film of BaSe (100) on KBr (100); r²SCAN+rVV10; ideal work of separation 0.556 J/m²; d_min (film–substrate) 3.28 angstrom; dipole-induced potential shift at the interface 0.166 eV
Fm-3m CaO(100) on P3121 Te(10-10); r²SCAN+rVV10; ideal work of separation 0.356 J/m²; d_min (film–substrate) 2.97 angstrom; dipole-induced potential shift at the interface -0.751 eV